Computed values

With PBEsol+SOC, we obtain for a (010) film of CrPt5 (about 12 Å thick) a net spin moment of 0.41 μB/atom.
Calculations on the (11-20) surface of RbLiRhF6 [P312] (10.5 Å film) with r2SCAN meta-GGA yield a net spin moment of 0.11 μB/atom.
With r2SCAN meta-GGA, we obtain for a RhPd4Ni4(110) slab [I4/mmm] (slab thickness = 11.2 Å) a net spin moment of 0.69 μB/atom.
Calculations on a Ni5Si(010) slab [Cmmm] (slab thickness = 5.1 Å) with DFT (PBEsol) yield a net spin moment of 0.21 μB/atom.
Calculations on Fe9Ge [C2/m] with r2SCAN meta-GGA yield a net spin moment of 2.29 μB/atom.
With WC, we obtain for the (100) surface of MnNi2Zn [I4/mmm] (3.7 Å film) a net spin moment of 1.18 μB/atom.
With DFT (PBEsol), we obtain for Mn4Ag3AuCu4Al4 [P-43m] a net spin moment of 0.90 μB/atom.
Calculations on Ti2ZrMoSe8 [C2/m] with HSE06 hybrid DFT yield a net spin moment of 0.17 μB/atom.